Relaxed structures from a DFT study of these cases:
- a 2-atom Sb cluster on TiN(111), with a full layer of O in the places of the next N
- a single Sb adatom on TiN(111), with a full layer of O in the places of the next N
- a 3-atom Sb cluster on TiN(111), with a full layer of O in the places of the next N
- a 4-atom Sb cluster on TiN(111), with a full layer of O in the places of the next N
- a 5-atom Sb cluster on TiN(111), with a full layer of O in the places of the next N
- a 6-atom Sb cluster on TiN(111), with a full layer of O in the places of the next N

They can include metastable forms and reference structures, such as a clean host or a free molecule. Learned potentials proposed many of the starting structures, and made any amorphous part.

A slab (N36O24Sb3Ti48), relaxed in RPBE with the first 48 atoms held:
111
Lattice="10.3475 0 0 -5.1737 8.9612 0 0 0 27.7" pbc="T T F"
O 1.725 0 2
O 6.898 0 2
O -0.862 1.494 2
O 4.311 1.494 2
O 1.725 2.987 2
O 6.898 2.987 2
O -0.862 4.481 2
O 4.311 4.481 2
O -3.449 5.974 2
O 1.725 5.974 2
O -0.862 7.468 2
O 4.311 7.468 2
Ti 3.449 0 2.95
Ti 8.623 0 2.95
Ti 0.862 1.494 2.95
Ti 6.036 1.494 2.95
Ti -1.725 2.987 2.95
Ti 3.449 2.987 2.95
Ti 0.862 4.481 2.95
Ti 6.036 4.481 2.95
Ti -1.725 5.974 2.95
Ti 3.449 5.974 2.95
Ti -4.312 7.468 2.95
Ti 0.862 7.468 2.95
N 0 0 4.17
N 5.174 0 4.17
N 2.587 1.494 4.17
N 7.761 1.494 4.17
N 0 2.987 4.17
N 5.174 2.987 4.17
N -2.587 4.481 4.17
N 2.587 4.481 4.17
N 0 5.974 4.17
N 5.174 5.974 4.17
N -2.587 7.468 4.17
N 2.587 7.468 4.17
Ti 1.725 0 5.389
Ti 6.898 0 5.389
Ti -0.862 1.494 5.389
Ti 4.311 1.494 5.389
Ti 1.725 2.987 5.389
Ti 6.898 2.987 5.389
Ti -0.862 4.481 5.389
Ti 4.311 4.481 5.389
Ti -3.449 5.974 5.389
Ti 1.725 5.974 5.389
Ti -0.862 7.468 5.389
Ti 4.311 7.468 5.389
N 3.447 0 6.643
N 8.621 0.001 6.642
N 0.861 1.496 6.641
N 6.038 1.492 6.642
N -1.724 2.988 6.636
N 3.453 2.987 6.64
N 0.863 4.479 6.64
N 6.039 4.481 6.641
N -1.727 5.974 6.64
N 3.45 5.973 6.643
N -4.314 7.471 6.64
N 0.861 7.465 6.641
Ti 0 0.003 7.876
Ti 2.582 1.5 7.873
Ti 7.767 1.504 7.882
Ti -0.008 2.989 7.88
Ti 5.176 2.989 7.875
Ti -2.58 4.474 7.88
Ti 2.585 4.474 7.875
Ti -0.004 5.969 7.876
Ti 5.181 5.973 7.872
Ti -2.592 7.463 7.876
Ti 2.584 7.467 7.868
Ti 0.001 8.959 7.868
N 4.308 1.494 9.134
N 9.485 1.489 9.13
N 1.73 2.986 9.131
N 6.894 2.985 9.129
N -0.863 4.481 9.129
N 4.306 4.481 9.133
N 1.728 5.982 9.13
N 6.895 5.978 9.132
N -0.857 7.474 9.13
N 4.313 7.465 9.134
N -3.446 8.956 9.133
N 1.723 8.959 9.132
Ti 0.863 4.487 10.341
Ti -1.72 5.977 10.344
Ti 3.444 0.001 10.397
Ti 8.623 0.009 10.378
Ti 0.862 1.493 10.352
Ti 6.044 1.498 10.379
Ti 3.456 2.988 10.415
Ti 8.62 2.984 10.352
Ti 6.037 4.48 10.353
Ti 3.453 5.97 10.397
Ti -4.314 7.474 10.415
Ti 0.856 7.457 10.418
O 2.59 1.497 11.363
O 7.758 1.488 11.371
O 5.173 2.986 11.361
O -2.585 4.486 11.449
O 2.589 4.477 11.361
O 0 5.974 11.359
O 5.175 5.978 11.363
O -2.591 7.468 11.361
O 2.583 7.466 11.357
O 0 8.957 11.357
O 5.173 8.96 11.362
O 0.004 2.992 11.455
Sb 0.053 3.246 13.946
Sb -2.379 4.628 13.978
Sb 8.081 1.992 14.745

A slab (N36O24Sb3Ti48), relaxed in PBEsol with the first 48 atoms held:
111
Lattice="10.3475 0 0 -5.1737 8.9612 0 0 0 27.7" pbc="T T F"
O 1.725 0 2
O 6.898 0 2
O -0.862 1.494 2
O 4.311 1.494 2
O 1.725 2.987 2
O 6.898 2.987 2
O -0.862 4.481 2
O 4.311 4.481 2
O -3.449 5.974 2
O 1.725 5.974 2
O -0.862 7.468 2
O 4.311 7.468 2
Ti 3.449 0 2.95
Ti 8.623 0 2.95
Ti 0.862 1.494 2.95
Ti 6.036 1.494 2.95
Ti -1.725 2.987 2.95
Ti 3.449 2.987 2.95
Ti 0.862 4.481 2.95
Ti 6.036 4.481 2.95
Ti -1.725 5.974 2.95
Ti 3.449 5.974 2.95
Ti -4.312 7.468 2.95
Ti 0.862 7.468 2.95
N 0 0 4.17
N 5.174 0 4.17
N 2.587 1.494 4.17
N 7.761 1.494 4.17
N 0 2.987 4.17
N 5.174 2.987 4.17
N -2.587 4.481 4.17
N 2.587 4.481 4.17
N 0 5.974 4.17
N 5.174 5.974 4.17
N -2.587 7.468 4.17
N 2.587 7.468 4.17
Ti 1.725 0 5.389
Ti 6.898 0 5.389
Ti -0.862 1.494 5.389
Ti 4.311 1.494 5.389
Ti 1.725 2.987 5.389
Ti 6.898 2.987 5.389
Ti -0.862 4.481 5.389
Ti 4.311 4.481 5.389
Ti -3.449 5.974 5.389
Ti 1.725 5.974 5.389
Ti -0.862 7.468 5.389
Ti 4.311 7.468 5.389
N 3.447 0 6.597
N 8.621 0 6.596
N 0.861 1.496 6.595
N 6.037 1.492 6.596
N -1.724 2.987 6.591
N 3.453 2.987 6.595
N 0.864 4.478 6.594
N 6.039 4.48 6.595
N -1.727 5.974 6.594
N 3.45 5.973 6.597
N -4.314 7.471 6.595
N 0.86 7.464 6.595
Ti -0.002 0.004 7.8
Ti 2.582 1.498 7.796
Ti 7.765 1.501 7.803
Ti -0.008 2.988 7.801
Ti 5.178 2.987 7.8
Ti -2.582 4.474 7.801
Ti 2.585 4.474 7.8
Ti -0.005 5.967 7.798
Ti 5.18 5.972 7.796
Ti -2.592 7.463 7.8
Ti 2.583 7.466 7.793
Ti 0 8.958 7.793
N 4.308 1.493 9.027
N 9.486 1.487 9.02
N 1.73 2.986 9.024
N 6.892 2.985 9.02
N -0.862 4.482 9.019
N 4.304 4.481 9.026
N 1.728 5.983 9.023
N 6.894 5.978 9.024
N -0.857 7.475 9.023
N 4.313 7.464 9.027
N -3.445 8.955 9.026
N 1.723 8.958 9.026
Ti 8.623 0.008 10.247
Ti 0.868 1.488 10.213
Ti 6.042 1.498 10.247
Ti 8.617 2.978 10.195
Ti 0.868 4.494 10.206
Ti 6.029 4.483 10.214
Ti -1.716 5.985 10.206
Ti 3.444 0.004 10.262
Ti 3.458 2.99 10.277
Ti 3.455 5.972 10.262
Ti -4.313 7.477 10.277
Ti 0.857 7.459 10.279
O 10.344 0.002 11.195
O 2.588 1.499 11.195
O 7.758 1.488 11.214
O 5.177 2.985 11.195
O 2.587 4.476 11.194
O -0.002 5.971 11.194
O 5.178 5.978 11.195
O -2.591 7.465 11.194
O 2.583 7.467 11.189
O 0.001 8.958 11.189
O 0.001 2.992 11.28
O -2.583 4.485 11.28
Sb -0.014 3.177 13.617
Sb -2.413 4.562 13.621
Sb 7.994 1.895 14.149

A slab (N36O24Sb3Ti48, net moment 0.6 μB), relaxed in RPBE with the first 48 atoms held:
111
Lattice="10.3475 0 0 -5.1737 8.9612 0 0 0 27.7" pbc="T T F"
O 1.725 0 2
O 6.898 0 2
O -0.862 1.494 2
O 4.311 1.494 2
O 1.725 2.987 2
O 6.898 2.987 2
O -0.862 4.481 2
O 4.311 4.481 2
O -3.449 5.974 2
O 1.725 5.974 2
O -0.862 7.468 2
O 4.311 7.468 2
Ti 3.449 0 2.95
Ti 8.623 0 2.95
Ti 0.862 1.494 2.95
Ti 6.036 1.494 2.95
Ti -1.725 2.987 2.95
Ti 3.449 2.987 2.95
Ti 0.862 4.481 2.95
Ti 6.036 4.481 2.95
Ti -1.725 5.974 2.95
Ti 3.449 5.974 2.95
Ti -4.312 7.468 2.95
Ti 0.862 7.468 2.95
N 0 0 4.17
N 5.174 0 4.17
N 2.587 1.494 4.17
N 7.761 1.494 4.17
N 0 2.987 4.17
N 5.174 2.987 4.17
N -2.587 4.481 4.17
N 2.587 4.481 4.17
N 0 5.974 4.17
N 5.174 5.974 4.17
N -2.587 7.468 4.17
N 2.587 7.468 4.17
Ti 1.725 0 5.389
Ti 6.898 0 5.389
Ti -0.862 1.494 5.389
Ti 4.311 1.494 5.389
Ti 1.725 2.987 5.389
Ti 6.898 2.987 5.389
Ti -0.862 4.481 5.389
Ti 4.311 4.481 5.389
Ti -3.449 5.974 5.389
Ti 1.725 5.974 5.389
Ti -0.862 7.468 5.389
Ti 4.311 7.468 5.389
N 8.63 0 6.642
N 0.861 1.494 6.643
N 6.036 1.492 6.641
N -1.727 2.993 6.64
N 3.445 2.981 6.645
N 0.86 4.48 6.642
N 6.031 4.481 6.644
N -1.728 5.981 6.641
N 3.452 5.97 6.644
N -4.311 7.468 6.642
N 0.868 7.469 6.64
N -1.724 8.96 6.643
Ti 2.576 1.476 7.894
Ti 7.767 1.494 7.865
Ti -0.007 2.984 7.885
Ti 5.171 2.982 7.871
Ti -2.591 4.49 7.873
Ti 2.585 4.476 7.872
Ti -0.004 5.98 7.865
Ti 5.177 5.981 7.895
Ti -2.599 7.476 7.887
Ti 2.597 7.468 7.872
Ti -5.16 8.956 7.887
Ti 0.002 8.955 7.885
N 6.886 0.003 9.122
N -0.861 1.499 9.128
N 4.316 1.5 9.136
N 1.728 2.994 9.136
N 6.896 2.986 9.134
N -0.854 4.472 9.122
N 4.311 4.481 9.141
N 1.725 5.973 9.134
N 6.89 5.973 9.135
N -0.858 7.471 9.128
N 4.315 7.46 9.135
N -3.452 8.957 9.15
Ti 3.457 0.033 10.347
Ti 8.591 0 10.295
Ti 0.887 1.517 10.348
Ti -1.708 5.946 10.297
Ti 6.03 7.457 10.349
Ti 6.035 1.491 10.415
Ti 3.449 2.987 10.399
Ti 8.616 2.988 10.393
Ti 0.86 4.478 10.41
Ti 6.041 4.492 10.404
Ti 3.457 5.983 10.409
Ti 0.866 7.461 10.393
O 2.588 1.496 11.368
O 7.764 1.497 11.362
O -0.011 2.99 11.367
O 5.178 2.985 11.363
O -2.584 4.482 11.361
O 2.584 4.484 11.363
O 0.001 5.98 11.362
O 5.17 5.968 11.379
O 2.587 7.47 11.361
O 0.009 8.954 11.367
O 10.31 0.015 11.532
O -2.556 7.443 11.532
Sb 9.726 0.316 13.59
Sb -2.002 7.089 13.591
Sb -3.901 8.179 15.195

A slab (N36O24Sb3Ti48, net moment 0.5 μB), relaxed in PBEsol with the first 48 atoms held:
111
Lattice="10.3475 0 0 -5.1737 8.9612 0 0 0 27.7" pbc="T T F"
O 1.725 0 2
O 6.898 0 2
O -0.862 1.494 2
O 4.311 1.494 2
O 1.725 2.987 2
O 6.898 2.987 2
O -0.862 4.481 2
O 4.311 4.481 2
O -3.449 5.974 2
O 1.725 5.974 2
O -0.862 7.468 2
O 4.311 7.468 2
Ti 3.449 0 2.95
Ti 8.623 0 2.95
Ti 0.862 1.494 2.95
Ti 6.036 1.494 2.95
Ti -1.725 2.987 2.95
Ti 3.449 2.987 2.95
Ti 0.862 4.481 2.95
Ti 6.036 4.481 2.95
Ti -1.725 5.974 2.95
Ti 3.449 5.974 2.95
Ti -4.312 7.468 2.95
Ti 0.862 7.468 2.95
N 0 0 4.17
N 5.174 0 4.17
N 2.587 1.494 4.17
N 7.761 1.494 4.17
N 0 2.987 4.17
N 5.174 2.987 4.17
N -2.587 4.481 4.17
N 2.587 4.481 4.17
N 0 5.974 4.17
N 5.174 5.974 4.17
N -2.587 7.468 4.17
N 2.587 7.468 4.17
Ti 1.725 0 5.389
Ti 6.898 0 5.389
Ti -0.862 1.494 5.389
Ti 4.311 1.494 5.389
Ti 1.725 2.987 5.389
Ti 6.898 2.987 5.389
Ti -0.862 4.481 5.389
Ti 4.311 4.481 5.389
Ti -3.449 5.974 5.389
Ti 1.725 5.974 5.389
Ti -0.862 7.468 5.389
Ti 4.311 7.468 5.389
N 8.63 0 6.595
N 0.861 1.494 6.596
N 6.036 1.492 6.596
N -1.726 2.992 6.594
N 3.446 2.982 6.599
N 0.861 4.48 6.596
N 6.032 4.48 6.597
N -1.728 5.98 6.595
N 3.451 5.97 6.597
N -4.311 7.468 6.596
N 0.867 7.469 6.595
N -1.723 8.96 6.596
Ti 2.578 1.478 7.814
Ti 7.766 1.494 7.788
Ti -0.006 2.985 7.808
Ti 5.172 2.982 7.796
Ti -2.59 4.489 7.796
Ti 2.584 4.477 7.797
Ti -0.003 5.979 7.788
Ti 5.177 5.98 7.814
Ti -2.597 7.475 7.811
Ti 2.596 7.468 7.795
Ti -5.161 8.956 7.81
Ti 0.002 8.956 7.808
N 6.883 0.004 9.016
N -0.862 1.499 9.021
N 4.317 1.501 9.029
N 1.728 2.996 9.029
N 6.898 2.985 9.028
N -0.852 4.469 9.016
N 4.312 4.482 9.033
N 1.724 5.973 9.029
N 6.89 5.97 9.023
N -0.857 7.471 9.021
N 4.312 7.458 9.024
N -3.45 8.96 9.039
Ti 3.458 0.039 10.209
Ti 0.892 1.521 10.21
Ti -1.707 5.939 10.158
Ti 6.027 7.452 10.197
Ti 3.411 8.96 10.157
Ti 6.036 1.491 10.282
Ti 3.45 2.989 10.262
Ti 8.617 2.988 10.26
Ti 0.859 4.479 10.277
Ti 6.041 4.492 10.268
Ti 3.457 5.984 10.273
Ti 0.865 7.462 10.26
O 2.589 1.497 11.202
O 7.769 1.495 11.199
O -0.011 2.987 11.201
O 5.179 2.986 11.194
O -2.585 4.484 11.195
O 2.584 4.486 11.194
O -0.003 5.983 11.199
O 5.172 5.973 11.21
O 2.589 7.471 11.195
O 0.006 8.953 11.201
O 10.319 0.008 11.326
O -2.566 7.447 11.326
Sb 9.73 0.318 13.325
Sb -2.002 7.094 13.326
Sb -3.902 8.177 14.86

A slab (N36O24Sb4Ti48), relaxed in r2SCAN+rVV10 with the first 48 atoms held:
112
Lattice="10.3475 0 0 -5.1737 8.9612 0 0 0 27.7" pbc="T T F"
O 1.725 0 2
O 6.898 0 2
O -0.862 1.494 2
O 4.311 1.494 2
O 1.725 2.987 2
O 6.898 2.987 2
O -0.862 4.481 2
O 4.311 4.481 2
O -3.449 5.974 2
O 1.725 5.974 2
O -0.862 7.468 2
O 4.311 7.468 2
Ti 3.449 0 2.95
Ti 8.623 0 2.95
Ti 0.862 1.494 2.95
Ti 6.036 1.494 2.95
Ti -1.725 2.987 2.95
Ti 3.449 2.987 2.95
Ti 0.862 4.481 2.95
Ti 6.036 4.481 2.95
Ti -1.725 5.974 2.95
Ti 3.449 5.974 2.95
Ti -4.312 7.468 2.95
Ti 0.862 7.468 2.95
N 0 0 4.17
N 5.174 0 4.17
N 2.587 1.494 4.17
N 7.761 1.494 4.17
N 0 2.987 4.17
N 5.174 2.987 4.17
N -2.587 4.481 4.17
N 2.587 4.481 4.17
N 0 5.974 4.17
N 5.174 5.974 4.17
N -2.587 7.468 4.17
N 2.587 7.468 4.17
Ti 1.725 0 5.389
Ti 6.898 0 5.389
Ti -0.862 1.494 5.389
Ti 4.311 1.494 5.389
Ti 1.725 2.987 5.389
Ti 6.898 2.987 5.389
Ti -0.862 4.481 5.389
Ti 4.311 4.481 5.389
Ti -3.449 5.974 5.389
Ti 1.725 5.974 5.389
Ti -0.862 7.468 5.389
Ti 4.311 7.468 5.389
N 3.446 -0.001 6.611
N 8.62 0 6.611
N 0.86 1.489 6.609
N 6.031 1.496 6.612
N -1.725 2.987 6.607
N 3.453 2.986 6.612
N 0.87 4.48 6.605
N 6.038 4.48 6.612
N -1.725 5.973 6.607
N 3.452 5.973 6.612
N 0.86 7.471 6.608
N 6.03 7.465 6.612
Ti 5.168 0.001 7.827
Ti 2.585 1.498 7.822
Ti 7.756 1.499 7.821
Ti 0.003 2.989 7.817
Ti 5.174 2.997 7.846
Ti -2.583 4.479 7.823
Ti 2.593 4.479 7.824
Ti 0.003 5.969 7.814
Ti 5.174 5.962 7.844
Ti -2.593 7.459 7.819
Ti 2.584 7.46 7.82
Ti 5.168 8.957 7.827
N -0.875 4.481 9.033
N 6.902 0.003 9.067
N 4.314 1.49 9.067
N 9.489 1.479 9.052
N 1.726 2.979 9.055
N 6.893 2.985 9.066
N 4.303 4.481 9.068
N 1.725 5.982 9.055
N 6.892 5.976 9.066
N -0.858 7.481 9.051
N 4.314 7.471 9.066
N -3.445 8.957 9.067
Ti 8.641 2.947 10.22
Ti 0.814 4.481 10.203
Ti -1.704 6.015 10.22
Ti 3.441 0.01 10.317
Ti 0.864 1.501 10.3
Ti 6.037 1.503 10.32
Ti 3.469 2.961 10.254
Ti 5.998 4.481 10.261
Ti 3.471 6.002 10.255
Ti -4.308 7.463 10.321
Ti 0.866 7.464 10.302
Ti 3.442 8.957 10.317
O -0.001 0.003 11.243
O 7.764 1.498 11.247
O 0.001 2.988 11.228
O 0.002 5.973 11.227
O -2.583 7.461 11.246
O -0.001 8.955 11.244
O 2.576 1.494 11.252
O 5.177 2.99 11.265
O 5.176 5.971 11.264
O 2.576 7.465 11.251
O -2.495 4.482 11.383
O 2.503 4.481 11.389
Sb -2.285 4.494 13.456
Sb 2.322 4.485 13.469
Sb 0.017 3.051 14.417
Sb 0.023 5.924 14.418

A slab (N36O24Sb4Ti48), relaxed in r2SCAN+rVV10 with the first 48 atoms held:
112
Lattice="10.3475 0 0 -5.1737 8.9612 0 0 0 27.7" pbc="T T F"
O 1.725 0 2
O 6.898 0 2
O -0.862 1.494 2
O 4.311 1.494 2
O 1.725 2.987 2
O 6.898 2.987 2
O -0.862 4.481 2
O 4.311 4.481 2
O -3.449 5.974 2
O 1.725 5.974 2
O -0.862 7.468 2
O 4.311 7.468 2
Ti 3.449 0 2.95
Ti 8.623 0 2.95
Ti 0.862 1.494 2.95
Ti 6.036 1.494 2.95
Ti -1.725 2.987 2.95
Ti 3.449 2.987 2.95
Ti 0.862 4.481 2.95
Ti 6.036 4.481 2.95
Ti -1.725 5.974 2.95
Ti 3.449 5.974 2.95
Ti -4.312 7.468 2.95
Ti 0.862 7.468 2.95
N 0 0 4.17
N 5.174 0 4.17
N 2.587 1.494 4.17
N 7.761 1.494 4.17
N 0 2.987 4.17
N 5.174 2.987 4.17
N -2.587 4.481 4.17
N 2.587 4.481 4.17
N 0 5.974 4.17
N 5.174 5.974 4.17
N -2.587 7.468 4.17
N 2.587 7.468 4.17
Ti 1.725 0 5.389
Ti 6.898 0 5.389
Ti -0.862 1.494 5.389
Ti 4.311 1.494 5.389
Ti 1.725 2.987 5.389
Ti 6.898 2.987 5.389
Ti -0.862 4.481 5.389
Ti 4.311 4.481 5.389
Ti -3.449 5.974 5.389
Ti 1.725 5.974 5.389
Ti -0.862 7.468 5.389
Ti 4.311 7.468 5.389
N 3.449 0 6.606
N 8.623 0 6.607
N 0.862 1.494 6.608
N 6.036 1.494 6.608
N -1.724 2.988 6.608
N 3.449 2.988 6.608
N 0.862 4.481 6.606
N 6.036 4.481 6.607
N -1.724 5.975 6.608
N 3.45 5.975 6.608
N -4.311 7.468 6.608
N 0.863 7.468 6.607
Ti -0.001 0.001 7.816
Ti 5.172 0.001 7.815
Ti 2.588 1.493 7.814
Ti 7.763 1.493 7.813
Ti 0.001 2.99 7.816
Ti 5.175 2.99 7.814
Ti 2.584 4.483 7.814
Ti 7.758 4.481 7.814
Ti 0.001 5.973 7.814
Ti 5.175 5.973 7.817
Ti -2.586 7.47 7.815
Ti 2.589 7.47 7.814
N 1.725 0.001 9.059
N 6.9 0 9.056
N -0.862 1.494 9.058
N 4.311 1.494 9.056
N 1.723 2.989 9.058
N 6.898 2.989 9.058
N -0.861 4.479 9.058
N 4.313 4.482 9.057
N 1.725 5.973 9.059
N 6.896 5.973 9.058
N -0.863 7.468 9.056
N 4.312 7.468 9.058
Ti 3.447 0.001 10.303
Ti 8.623 0 10.301
Ti 0.863 1.493 10.296
Ti 6.037 1.496 10.29
Ti -1.723 2.987 10.298
Ti 3.449 2.988 10.288
Ti 0.864 4.482 10.313
Ti 6.038 4.483 10.314
Ti -1.724 5.976 10.285
Ti 3.45 5.976 10.294
Ti -4.311 7.47 10.296
Ti 0.863 7.467 10.291
O 5.173 0.001 11.218
O 10.346 0 11.228
O 2.589 1.495 11.227
O 7.762 1.492 11.227
O 0 2.989 11.229
O 5.173 2.989 11.227
O 2.586 4.48 11.228
O 7.759 4.48 11.228
O -0.001 5.973 11.227
O 5.175 5.972 11.229
O -2.585 7.467 11.227
O 2.588 7.471 11.227
Sb 4.445 1.458 14.417
Sb -0.907 7.602 14.418
Sb 1.621 8.856 14.418
Sb -0.006 8.959 16.73

A slab (N36O24Sb4Ti48), relaxed in r2SCAN+rVV10 with the first 48 atoms held:
112
Lattice="10.3475 0 0 -5.1737 8.9612 0 0 0 27.7" pbc="T T F"
O 1.725 0 2
O 6.898 0 2
O -0.862 1.494 2
O 4.311 1.494 2
O 1.725 2.987 2
O 6.898 2.987 2
O -0.862 4.481 2
O 4.311 4.481 2
O -3.449 5.974 2
O 1.725 5.974 2
O -0.862 7.468 2
O 4.311 7.468 2
Ti 3.449 0 2.95
Ti 8.623 0 2.95
Ti 0.862 1.494 2.95
Ti 6.036 1.494 2.95
Ti -1.725 2.987 2.95
Ti 3.449 2.987 2.95
Ti 0.862 4.481 2.95
Ti 6.036 4.481 2.95
Ti -1.725 5.974 2.95
Ti 3.449 5.974 2.95
Ti -4.312 7.468 2.95
Ti 0.862 7.468 2.95
N 0 0 4.17
N 5.174 0 4.17
N 2.587 1.494 4.17
N 7.761 1.494 4.17
N 0 2.987 4.17
N 5.174 2.987 4.17
N -2.587 4.481 4.17
N 2.587 4.481 4.17
N 0 5.974 4.17
N 5.174 5.974 4.17
N -2.587 7.468 4.17
N 2.587 7.468 4.17
Ti 1.725 0 5.389
Ti 6.898 0 5.389
Ti -0.862 1.494 5.389
Ti 4.311 1.494 5.389
Ti 1.725 2.987 5.389
Ti 6.898 2.987 5.389
Ti -0.862 4.481 5.389
Ti 4.311 4.481 5.389
Ti -3.449 5.974 5.389
Ti 1.725 5.974 5.389
Ti -0.862 7.468 5.389
Ti 4.311 7.468 5.389
N 3.449 0 6.607
N 8.623 -0.001 6.607
N 0.862 1.493 6.607
N 6.035 1.493 6.607
N -1.725 2.987 6.607
N 3.449 2.987 6.607
N 0.862 4.48 6.607
N 6.036 4.48 6.607
N -1.725 5.974 6.607
N 3.449 5.974 6.607
N -4.312 7.467 6.607
N 0.862 7.467 6.607
Ti 2.586 1.492 7.814
Ti 7.76 1.492 7.812
Ti 0 2.986 7.813
Ti 5.173 2.986 7.813
Ti 2.586 4.48 7.812
Ti 7.76 4.48 7.813
Ti -0.001 5.973 7.813
Ti 5.173 5.973 7.814
Ti -2.588 7.466 7.812
Ti 2.586 7.466 7.813
Ti -5.174 8.96 7.813
Ti -0.001 8.96 7.813
N 1.725 0 9.058
N -0.86 1.493 9.056
N 4.31 1.493 9.057
N 1.725 2.987 9.058
N 6.897 2.989 9.055
N -0.862 4.481 9.057
N 4.311 4.481 9.057
N -3.45 5.975 9.057
N 1.724 5.973 9.058
N -0.863 7.467 9.058
N 4.312 7.466 9.057
N 1.723 8.959 9.056
Ti 3.449 0.002 10.298
Ti 8.623 0.002 10.289
Ti 0.861 1.495 10.302
Ti 6.038 1.495 10.29
Ti -1.724 2.987 10.289
Ti 3.449 2.989 10.298
Ti 0.863 4.483 10.299
Ti 6.038 4.481 10.3
Ti -1.723 5.977 10.298
Ti 3.45 5.975 10.3
Ti -4.31 7.469 10.299
Ti 0.864 7.471 10.302
O 0.001 0 11.228
O 5.172 -0.001 11.228
O 2.587 1.494 11.228
O 7.76 1.493 11.217
O 0 2.987 11.228
O 5.172 2.987 11.226
O -2.587 4.482 11.227
O 2.586 4.48 11.228
O -0.001 5.973 11.228
O 5.173 5.974 11.229
O -2.587 7.467 11.228
O 2.586 7.466 11.228
Sb 8.577 0.197 14.412
Sb 6.087 1.527 14.412
Sb 8.484 3.018 14.416
Sb 7.715 1.577 16.726

A slab (N36O24Sb4Ti48), relaxed in RPBE with the first 48 atoms held:
112
Lattice="10.3475 0 0 -5.1737 8.9612 0 0 0 27.7" pbc="T T F"
O 1.725 0 2
O 6.898 0 2
O -0.862 1.494 2
O 4.311 1.494 2
O 1.725 2.987 2
O 6.898 2.987 2
O -0.862 4.481 2
O 4.311 4.481 2
O -3.449 5.974 2
O 1.725 5.974 2
O -0.862 7.468 2
O 4.311 7.468 2
Ti 3.449 0 2.95
Ti 8.623 0 2.95
Ti 0.862 1.494 2.95
Ti 6.036 1.494 2.95
Ti -1.725 2.987 2.95
Ti 3.449 2.987 2.95
Ti 0.862 4.481 2.95
Ti 6.036 4.481 2.95
Ti -1.725 5.974 2.95
Ti 3.449 5.974 2.95
Ti -4.312 7.468 2.95
Ti 0.862 7.468 2.95
N 0 0 4.17
N 5.174 0 4.17
N 2.587 1.494 4.17
N 7.761 1.494 4.17
N 0 2.987 4.17
N 5.174 2.987 4.17
N -2.587 4.481 4.17
N 2.587 4.481 4.17
N 0 5.974 4.17
N 5.174 5.974 4.17
N -2.587 7.468 4.17
N 2.587 7.468 4.17
Ti 1.725 0 5.389
Ti 6.898 0 5.389
Ti -0.862 1.494 5.389
Ti 4.311 1.494 5.389
Ti 1.725 2.987 5.389
Ti 6.898 2.987 5.389
Ti -0.862 4.481 5.389
Ti 4.311 4.481 5.389
Ti -3.449 5.974 5.389
Ti 1.725 5.974 5.389
Ti -0.862 7.468 5.389
Ti 4.311 7.468 5.389
N 3.446 -0.001 6.643
N 8.62 0.001 6.643
N 0.86 1.49 6.641
N 6.031 1.497 6.645
N -1.724 2.989 6.64
N 3.453 2.988 6.645
N 0.87 4.481 6.639
N 6.038 4.481 6.644
N -1.724 5.973 6.64
N 3.453 5.973 6.645
N 0.86 7.471 6.641
N 6.031 7.465 6.644
Ti 5.171 0.003 7.876
Ti 2.586 1.5 7.877
Ti 7.757 1.502 7.876
Ti 0.004 2.991 7.875
Ti 5.176 2.998 7.901
Ti -2.585 4.48 7.874
Ti 2.592 4.48 7.877
Ti 0.004 5.97 7.874
Ti 5.176 5.963 7.901
Ti -2.591 7.459 7.875
Ti 2.586 7.461 7.876
Ti 5.171 8.958 7.876
N 6.901 0.003 9.138
N 4.313 1.493 9.14
N 9.489 1.481 9.126
N 1.727 2.981 9.131
N 6.894 2.987 9.141
N -0.871 4.481 9.11
N 4.308 4.481 9.143
N 1.727 5.981 9.13
N 6.894 5.974 9.141
N -0.859 7.48 9.125
N 4.313 7.469 9.139
N -3.447 8.958 9.138
Ti -1.708 2.96 10.324
Ti 0.83 4.481 10.312
Ti -1.707 6.002 10.323
Ti 3.441 0.006 10.407
Ti 0.862 1.501 10.391
Ti 6.035 1.503 10.407
Ti 3.464 2.966 10.354
Ti 6.005 4.481 10.362
Ti 3.466 5.996 10.354
Ti 0.863 7.463 10.392
Ti 6.037 7.461 10.408
Ti 3.441 8.958 10.407
O -0.001 0.002 11.367
O 2.579 1.49 11.373
O 7.763 1.496 11.367
O 0.002 2.985 11.351
O 5.175 2.989 11.387
O 0.002 5.977 11.35
O 5.175 5.973 11.387
O -2.584 7.465 11.367
O 2.579 7.472 11.373
O -0.001 8.959 11.367
O -2.483 4.481 11.539
O 2.504 4.481 11.541
Sb -2.231 4.483 13.7
Sb 2.317 4.483 13.713
Sb 0.044 3.029 14.802
Sb 0.044 5.937 14.801
